Task: estimate the r²SCAN result for the (111) face of La-Mg-Co compound La4MgCo (space group No. 216) (3 La termination above Mg, 3 La and 3 Co and, on the other side, 3 La termination above Mg3Co).
Answer: mean specific surface energy 0.75 J m-2 and average isotropic surface stress (positive = tensile) 0.6 N/m

Task: estimate the r²SCAN result for the strontium silver vanadium oxide SrAg2V4O12 (space group No. 125).
Answer: formation energy per atom -2.33 eV/atom